Calculated properties

Crystal	System	Method	Remark	Magnitude of the in-plane cation off-centering relative to the anions at the slab center [Å]	Magnitude of the cation off-centring relative to the anions, perpendicular to the surface, at the centre of the film [Å]
(110) slab in vacuum with 10 cation layers cleaved from bulk rock-salt GaN (space group Fm-3m)	2×2 cell, with 3 H2O taken up on each face per 50 Å² cell	r2SCAN+rVV10	not checked against measurements; the film's outer layers changed phase	0.068	0.000